Simulation summary

At the r²SCAN level, InGa3N4 in Amm2 (+2% biaxial strain in the (001) plane, other dimensions held) shows an average distance from each atom to its closest neighbor of 1.997 angstrom, a shortest In–X distance (X in the first shell) of 2.118 angstrom and a longest In–X distance (X = first-shell neighbor) of 2.146 angstrom.
At the r²SCAN level, NbLa$_2$LiO$_6$ in #14 ((001) in-plane biaxial strain of +1%, no out-of-plane cell relaxation) shows an average distance from each atom to its closest neighbor of 2.091 angstrom, a shortest Nb–X distance (X in the first shell) of 1.989 angstrom and a longest Nb–X distance (X = first-shell neighbor) of 2.003 angstrom.
At the HSE06 level, rocksalt InN (shear strain of +4.5% between the [110] and [001] directions) shows an average distance from each atom to its closest neighbor of 2.320 angstrom, a shortest N–X distance (X in the first shell) of 2.320 angstrom and a longest N–X distance (X = first-shell neighbor) of 2.320 angstrom.
According to r²SCAN, Al$_8$P$_7$As in #216 (fixed Ga$_8$P$_7$As cell) has an average distance from each atom to its closest neighbor of 2.366 angstrom and a mean Al-site bond distance (CN = 4) of 2.372 angstrom.
At the r²SCAN level, CoScC$_2$ in #38 (fixed YCoC$_2$ cell) shows an average distance from each atom to its closest neighbor of 1.818 angstrom and a mean Sc-site bond distance (CN = 14) of 2.767 angstrom.
According to r²SCAN, MgZn2S3 in P63mc (on the lattice of CdZn2S3) has an average distance from each atom to its closest neighbor of 2.384 angstrom and a mean Mg-site bond distance (CN = 4) of 2.448 angstrom.
According to r²SCAN, In$_4$Pt$_3$ in #166 (fixed Rh$_3$In$_4$ cell) has an average distance from each atom to its closest neighbor of 2.694 angstrom and a mean first-shell distance ⟨R⟩ for the Pt site of 2.904 angstrom.
At the r²SCAN+D3(BJ) level, black P in #64 (shear strain of +4.5% between the [100] and [001] directions) shows an average distance from each atom to its closest neighbor of 2.197 angstrom, a shortest P–X distance (X in the first shell) of 2.197 angstrom and a longest P–X distance (X = first-shell neighbor) of 2.246 angstrom.
At the r²SCAN level, PbHfGe$_2$O$_8$ in #65 (fixed HfSnGe$_2$O$_8$ cell) shows an average distance from each atom to its closest neighbor of 1.908 angstrom and a mean Pb-site bond distance (CN = 6) of 2.121 angstrom.
At the r²SCAN level, La$_2$CaTe$_3$ in #164 (shear strain of +5.4% between the [0001] and [1$\bar{1}$00] directions) shows an average distance from each atom to its closest neighbor of 3.108 angstrom, a shortest La–X distance (X in the first shell) of 3.131 angstrom and a longest La–X distance (X = first-shell neighbor) of 3.362 angstrom.
At the r²SCAN level, Ta$_2$BaK$_2$O$_7$ in #139 (fixed K$_2$SrTa$_2$O$_7$ cell) shows an average distance from each atom to its closest neighbor of 2.136 angstrom and a mean Ba-site bond distance (CN = 12) of 2.823 angstrom.
At the r²SCAN level, InCsBr$_3$ in #44 ((001) in-plane biaxial strain of -4.5%, no out-of-plane cell relaxation) shows an average distance from each atom to its closest neighbor of 2.770 angstrom, a shortest Cs–X distance (X in the first shell) of 3.551 angstrom and a longest Cs–X distance (X = first-shell neighbor) of 3.774 angstrom.
At the r²SCAN level, GaAl$_2$InP$_2$Sb$_2$ in #6 (fixed InAl$_2$GaAs$_2$Sb$_2$ cell) shows an average distance from each atom to its closest neighbor of 2.516 angstrom and a mean P-site bond distance (CN = 4) of 2.494 angstrom.
At the r²SCAN level, PtZrO$_4$ in #109 (fixed TiPtO$_4$ cell) shows an average distance from each atom to its closest neighbor of 1.936 angstrom and a mean Zr-site bond distance (CN = 6) of 2.012 angstrom.
At the r²SCAN level, CaBa$_2$Se$_3$ in #164 (fixed Ba$_2$CaS$_3$ cell) shows an average distance from each atom to its closest neighbor of 3.060 angstrom and a mean Se-site bond distance (CN = 6) of 3.097 angstrom.
At the r²SCAN level, delta-TiN ((001) in-plane biaxial strain of +1.5%, no out-of-plane cell relaxation) shows an average distance from each atom to its closest neighbor of 2.116 angstrom, a shortest Ti–X distance (X in the first shell) of 2.116 angstrom and a longest Ti–X distance (X = first-shell neighbor) of 2.148 angstrom.
According to r²SCAN, V$_2$SiMoC$_4$ in #156 ((0001) in-plane biaxial strain of -1.5%, no out-of-plane cell relaxation) has an average distance from each atom to its closest neighbor of 1.898 angstrom, a shortest V–X distance (X in the first shell) of 1.872 angstrom and a longest V–X distance (X = first-shell neighbor) of 2.010 angstrom.
According to r²SCAN+rVV10, 2H-MoTe$_2$ (-1.5% uniaxial deformation along [0001], cell otherwise fixed) has an average distance from each atom to its closest neighbor of 2.722 angstrom, a shortest Te–X distance (X in the first shell) of 2.722 angstrom and a longest Te–X distance (X = first-shell neighbor) of 2.722 angstrom.
At the r²SCAN level, AgCu$_2$Y$_3$ in #123 (fixed Y$_3$Au$_2$Ag cell) shows an average distance from each atom to its closest neighbor of 3.093 angstrom and a mean Cu-site bond distance (CN = 8) of 3.081 angstrom.
At the r²SCAN level, NiKF$_2$Cl$_2$ in #123 (fixed KTiF$_2$Cl$_2$ cell) shows an average distance from each atom to its closest neighbor of 2.289 angstrom and a mean Ni-site bond distance (CN = 4) of 1.955 angstrom.
At the r²SCAN level, Mg2RuCd in Imm2 (on the lattice of Mg2RuIn) shows an average distance from each atom to its closest neighbor of 2.775 angstrom and a mean Cd-site bond distance (CN = 14) of 3.031 angstrom.
At the r²SCAN level, Sn$_3$SSe$_2$ in #15 (fixed Pb$_3$SSe$_2$ cell) shows an average distance from each atom to its closest neighbor of 2.887 angstrom and a mean Sn-site bond distance (CN = 6) of 3.061 angstrom.
According to r²SCAN, AlBN$_2$ in #31 ((100) in-plane biaxial strain of +3%, no out-of-plane cell relaxation) has an average distance from each atom to its closest neighbor of 1.677 angstrom, a shortest N–X distance (X in the first shell) of 1.581 angstrom and a longest N–X distance (X = first-shell neighbor) of 1.924 angstrom.
At the r²SCAN level, Ca$_2$Cs$_4$Te$_3$S in #8 (shear strain of +4.5% between the [001] and [010] directions) shows an average distance from each atom to its closest neighbor of 3.187 angstrom, a shortest Te–X distance (X in the first shell) of 3.029 angstrom and a longest Te–X distance (X = first-shell neighbor) of 3.086 angstrom.
According to HSE06, kesterite ZnCu$_2$GeS$_4$ in #82 ((110) in-plane biaxial strain of +3%, no out-of-plane cell relaxation) has an average distance from each atom to its closest neighbor of 2.306 angstrom, a shortest Zn–X distance (X in the first shell) of 2.383 angstrom and a longest Zn–X distance (X = first-shell neighbor) of 2.397 angstrom.
According to r²SCAN, Ga$_2$SbS$_4$ in #87 ((001) in-plane biaxial strain of +2.4%, no out-of-plane cell relaxation) has an average distance from each atom to its closest neighbor of 2.367 angstrom, a shortest S–X distance (X in the first shell) of 2.298 angstrom and a longest S–X distance (X = first-shell neighbor) of 2.298 angstrom.
According to r²SCAN, CuGe$_2$As$_3$ in #9 (fixed CuSn$_2$As$_3$ cell) has an average distance from each atom to its closest neighbor of 2.496 angstrom and a mean Ge-site bond distance (CN = 4) of 2.590 angstrom.
At the r²SCAN level, AlScYAg in #216 (fixed MgYScAl cell) shows an average distance from each atom to its closest neighbor of 3.096 angstrom and a mean Ag-site bond distance (CN = 8) of 3.096 angstrom.
At the r²SCAN level, Hf2Zr3Rh in R-3m (on the lattice of Hf2Ti3Rh) shows an average distance from each atom to its closest neighbor of 2.716 angstrom and a mean Zr-site bond distance (CN = 12) of 2.906 angstrom.
At the r²SCAN level, WMoN$_2$ in #187 (fixed ZrWN$_2$ cell) shows an average distance from each atom to its closest neighbor of 2.107 angstrom and a mean Mo-site bond distance (CN = 5) of 2.149 angstrom.
At the r²SCAN level, V2Cr3 in I4/mmm (+1% biaxial strain in the (110) plane, other dimensions held) shows an average distance from each atom to its closest neighbor of 2.478 angstrom, a shortest Cr–X distance (X in the first shell) of 2.445 angstrom and a longest Cr–X distance (X = first-shell neighbor) of 2.557 angstrom.
At the HSE06 level, CsRbBi2S4 in C2 (+1.2% shear strain between [100] and [010]) shows an average distance from each atom to its closest neighbor of 2.760 angstrom, a shortest Cs–X distance (X in the first shell) of 3.479 angstrom and a longest Cs–X distance (X = first-shell neighbor) of 3.516 angstrom.